Simulation summary

CsCu3O2 (P-3m1) was studied in r2SCAN+U, where its Γ_4ph/Γ_total of heat-carrying phonons at room temperature (r2SCAN+U, BTE) equals 19.3 %.
Pb3Mg3(TeO6)(PO4)2 (P321, #150) was studied in r2SCANh, where its theoretical energy band gap equals 4.65 eV. In the lab, it shows a band gap of 4.96 eV (trigonal).
Within r²SCAN, the orthorhombic magnesium silicon nitride(100) surface (Pna2_1, #33) is found to have an E_vac − E_VBM of 4.91 eV.
Within r2SCAN+rVV10, the tantalum niobium boride Ta3NbB (Cmcm, #63) is found to have a theoretical energy band gap of 0.00 eV.
TlBH4 (thallium(I) borohydride) (F-43m, #216) was studied in r2SCAN0, where its theoretical direct band gap equals 5.78 eV, its theoretical electronic band gap E_g with SOC included equals 5.35 eV, its theoretical density equals 4.64 g/cm3 and its ΔE vs. competing phases equals 4 meV atom⁻¹.
Within r²SCAN, the intermetallic TaRu2(110) surface (Pnma, #62) is found to have a work function φ of 4.21 eV.
Within r2SCAN+rVV10, a (01-15) slab of silver technetium chloride Ag2TcCl6 (R-3, #148) is found to have a surface formation energy of 0.28 J/m².
The (100) surface of InSn2I5 (I4/mcm) was studied in r2SCAN+rVV10, where its surface formation energy equals 0.22 J/m².
Ag3SbO4 (P4_122, #91) was studied in evGW0 from r2SCAN, where its lowest direct quasiparticle bandgap at the evGW₀ level equals 1.73 eV.
the manganese cobalt silicide Mn3Co4Si (I4/mmm, #139) was studied in r²SCAN, where its bandwidth of hyperbolic dispersion equals 0.00 eV, its CIELAB chroma equals 8, its CIE 1976 lightness (L*) equals 75, its a* (+ red, − green) equals -5, its colour coordinate b* equals -6 and its smallest eigenvalue of the plasma frequency tensor equals 2.86 eV.
Within a thermal average over PBEsol's bands (fitted to HSE06's, with spin-orbit coupling), zinc-blende beryllium polonide is found to have a HSE06 hole conductivity mass m*_cond of 0.293 m₀.
3R-copper gallium oxide was studied in r2SCAN+rVV10, where its G-modulus equals 66 GPa and its E equals 178 GPa.